Mg3Ta2NbPt6 in Cmmm by r2SCAN → heat of formation -0.81 eV atom⁻¹
Mn2Ni3Ag in No. 123 by PET-OMat-S (machine-learned potential) → heat of formation 0.02 eV atom⁻¹
MnHgSeTe in P3m1 by HSE06 (remark: not the ground state) → heat of formation -0.56 eV atom⁻¹
Hf2TiSi6 in No. 21 by r2SCAN → heat of formation -0.46 eV atom⁻¹
In2SnTe in No. 122 by LDA → heat of formation -0.10 eV atom⁻¹
Li2BaP2 in No. 139 by WC → heat of formation -0.87 eV atom⁻¹
AgAuSn4Bi6 in No. 1 by HSE06 → heat of formation 0.11 eV atom⁻¹
TaAlCu4 in No. 216 by r2SCAN+rVV10 → heat of formation 0.05 eV atom⁻¹
SrLaAg2P2 in P-3m1 by r2SCAN → heat of formation -0.91 eV atom⁻¹
Cs4HFBr2 in No. 10 by LDA → heat of formation -1.74 eV atom⁻¹
TaW4Nb in No. 164 by HSE06 → heat of formation -0.07 eV atom⁻¹
BaHfBi2 in No. 166 by LDA → heat of formation -0.56 eV atom⁻¹
Ti4RuAg in No. 123 by LDA → heat of formation -0.30 eV atom⁻¹
MgCdSeS in No. 7 by r2SCAN → heat of formation -1.10 eV atom⁻¹
CrFeCoSi in No. 216 by PBEsol → heat of formation -0.28 eV atom⁻¹
Sn4P7N in No. 146 by optB88-vdW (remark: doubtful: it includes the strain energy of another functional's geometry) → heat of formation 0.07 eV atom⁻¹